Calculated properties

- gaseous CoCl2(OH), name: dichloro(hydroxo)cobalt: r2SCAN-D4//ωB97X-D3(BJ) (remark: not checked against measurements; this method's vertical and adiabatic electronic energies are in an impossible order, so at least one is poor) vertical ionization energy 10.39 eV, adiabatic ionization energy (the cation is rearranged) 11.32 eV